First-principles data

- SiGe5N8 (Pm), neutral N vacancy (site 5 of 8), 28-atom cell: r2SCAN (remark: doubtful) net magnetic moment of the simulation cell (spin only) 0.499 μ_B, highest spin moment of any atom 0.077 μ_B
- GeBi2Sb2Se7 (P3m1, #156), tin-for-bismuth substitution (Sn_Bi) (site 1 of 2), sublattice concentration 1/6: HSE03 (remark: doubtful) net magnetic moment of the simulation cell (spin only) 0.500 μ_B, highest spin moment of any atom 0.093 μ_B